First-principles data

rutile tin dioxide, Ag substituting for Sn, charge 0, spin 1/2, about C2h symmetry, nucleus: O with 1 Ag at 2.02 Å and 2 Sn at 2.08 Å, 2.02 Å from the atom with the most spin, mean of 2 alike / HSE06 / principal component of A(¹⁷O) with the smallest absolute value -13.1 MHz / ¹⁷O principal hyperfine coupling constant (middle by magnitude) -13.6 MHz / largest-magnitude principal value of the ¹⁷O hyperfine tensor -31.0 MHz / core contribution to the ¹⁷O Fermi contact term 4.41 MHz